| compound | space group | functional | result |
|---|---|---|---|
| GeSiC2 | P-6m2 | PBE+D3(BJ) | volume 14.4 Å³/atom |
| Na3RbBr4 | Pm-3m | PBEsol | calculated band gap 3.66 eV |